Calculated properties

compound  symmetry  functional  remark  mixing energy relative to Ni3Ge and Ni3Ga in the Pm-3m structure [meV/atom]
Ni9GaGe2  P-3m1  PBEsol+SOC  doubtful: it includes the strain energy of another functional's geometry  -0.560